| Crystal | Functional | Result |
|---|---|---|
| P-31m CaSb2O6(10-11) on Pmc21 InGaN2(010) [wurtzite (10-10)], fit 3 | r2SCAN+rVV10 | W_sep 1.35 J m⁻²; closest atomic contact across the interface 2.07 Å; interface dipole barrier 0.664 eV |
| bilayer WSe2 | r2SCAN+rVV10 | layer-breathing force constant per unit area (K_z) 70.7 GPa/nm; shear-mode force constant per unit area 24.4 GPa/nm; interlayer gap measured between outermost atom centers 3.26 Å |